According to r²SCAN, the (110) surface of B2 AlNi (Pm-3m) (22.5 Å film) (remark: doubtful: it includes the strain energy of another functional's geometry) has a surface formation energy of 1.77 J m⁻².

At the MACE-MPA-0 (machine-learned potential) level, the (001) surface of NbPt2 (Immm) (8.5 Å film) shows a surface formation energy of 2.00 J m⁻².

According to LDA, Ga<sub>2</sub>InAu<sub>2</sub>(0001) (P6<sub>3</sub>/mmc, no. 194) (19.7 Å film) (remark: doubtful: it includes the strain energy of another functional's geometry) has a surface formation energy of 0.85 J m⁻².

At the optB88-vdW level, the (11-20) surface of MoRu (P-6m2) (8.2 Å film) (remark: doubtful: it includes the strain energy of another functional's geometry) shows a surface formation energy of 2.74 J m⁻².